r²SCAN+rVV10 gives the reaction O-SiH3* + H → O-SiH2* + H2 (hydrogen abstraction by a radical; following O-H* + SiH3(NiPr2) → O-SiH3* + HNiPr2; the grafted Si is bonded to one O of the surface) on OH-terminated α-cristobalite SiO2(101) with 4.9 OH nm⁻² as single silanols (A_cell = 1.63 nm²) (remark: not checked against measurements; no other adsorption site was searched) an energy change on reactant adsorption (adsorbed minus separated) of -0.09 eV. r²SCAN+rVV10//rev-vdW-DF2 predicts that the elementary step SiHN(C(CH3)(NCH3))(CH3)* → SiN(C(CH3)(NCH3))(CH3)* + H* on CsCl-structured RuSi(110) with mixed Ru/Si termination (remark: the same calculation in rev-vdW-DF2 missed its lab check) has an activation energy from the adsorbed reactant of 1.29 eV. PBE0-D3(BJ) on r²SCAN+rVV10 geometries gives the reaction B-O + HF → B-F + H-O of one molecule with one B-O bond in borophosphosilicate glass (BPSG) with 3 B and 2 P atoms per 14 Si atoms (Si28B6P4O75 cell) (at one 1.35 Å bond selected for low product energy, attacked B coordinated by 3 O, leaving O by 1 B and 1 Si, B–O–Si angle 134°) (remark: not checked against measurements; the glass is a bond-switching model) a relative energy ΔE of the reactant complex (free gas + empty glass = 0) of -0.35 eV. binary-encounter-Bethe (BEB) theory on Hartree-Fock orbitals with an ωB97M-V threshold gives gaseous SiMe(OH)2 (name: dihydroxo(methyl)silicon) (remark: not checked against measurements) a rate coefficient for ionization by electron impact (Maxwell–Boltzmann distribution, k_BT_e = 2 eV) of 3.9e-16 m³/s, a rate coefficient for ionization by electron impact (Maxwell–Boltzmann distribution, k_BT_e = 3 eV) of 2.2e-15 m³/s, a rate coefficient for ionization by electron impact (Maxwell–Boltzmann distribution, k_BT_e = 5 eV) of 1.2e-14 m³/s and a rate coefficient for ionization by electron impact (Maxwell–Boltzmann distribution, k_BT_e = 10 eV) of 6e-14 m³/s. rev-vdW-DF2 gives adsorbed CH2C(C)CO on Ru(10-15) a shortest C-Ru distance (adsorbate C, surface Ru) of 1.98 angstrom, a shortest O-Ru distance (adsorbate O, surface Ru) of 2.19 angstrom, a max. C-C bond length (adsorbate) of 1.48 angstrom, an intra-adsorbate C–H bond length of 1.10 angstrom and an intra-adsorbate C–O bond length of 1.35 angstrom. r2SCAN meta-GGA predicts that a Zn atom (bonded to 4 O; 2.99 Å from the defect) at an O vacancy (charge +2; the missing O was bonded to 2 In and 2 Zn; nearest metals Zn at 2.1 Å, In at 2.3 Å, In at 2.5 Å, Zn at 3.0 Å and Zn at 3.1 Å) in indium zinc oxide (amorphous, 1 In per 1 Zn) (remark: not checked against measurements; a learned potential made the glass; without the cell's charged background, about 0.2 eV higher per unit of positive charge; with the core hole its sign may differ) has an initial-state zinc 1s core-electron binding energy minus its mean value in the film without defects of -0.09 eV and an initial-state chemical shift of the Zn 1s XPS binding energy from the same atom's defect-free value of 0.07 eV. r²SCAN+rVV10 gives a shorted capacitor of polar (Pca21) HfO2 (001) between Ta-ended TaN(111) electrodes (8 cation planes thick, rock-salt TaN strained to fit the film, abrupt single-domain model, polarization counted from cubic fluorite, at the interface that the polarization points toward) (remark: not checked against measurements; an electrode reconstructed) an O(film)–Ta(electrode) contacts per unit interface area of 12.7 per nm², a shortest O(film)–Ta(electrode) distance of 2.08 angstrom, an average O(film)–Ta(electrode) contact distance of 2.17 angstrom, a Hf(film)–Ta(electrode) contacts per unit interface area of 29.3 per nm², a shortest Hf(film)–Ta(electrode) distance of 2.83 angstrom and an average Hf(film)–Ta(electrode) contact distance of 3.30 angstrom. r²SCAN+rVV10 predicts that SiH3(NEt2) adsorbed on β-Si3N4(0001) with 6.0 NH2 and 6.0 NH per nm² (adsorbed without dissociation, 0.67/nm²) (remark: not checked against measurements) has an adsorption energy (negative if bound) of -0.53 eV.